With LAK on r²SCAN geometries, we obtain for an O atom (neighbours Ga at 1.81 Å (which has 4 O), Zn at 1.98 Å (4 O), In at 2.14 Å (5 O); 3.23 Å from the defect) at an O vacancy holding one H (charge -1; as H on metal; the missing O was bonded to 2 In and 1 Ga; nearest metals Ga at 1.6 Å, In at 2.3 Å, Ga at 3.3 Å, In at 3.6 Å and In at 3.7 Å) in InGaZnO4 (amorphous, low density, 4.75 g/cm³) (remark: such values missed their lab check; a learned potential made the glass; metals trap two of the electrons, and in HSE06 such forms are almost never as stable as charge +1; the sign means little, as η is near 1) a ¹⁷O quadrupolar coupling constant C_Q of 4.34 MHz and an asymmetry parameter η of the electric field gradient tensor of 0.98.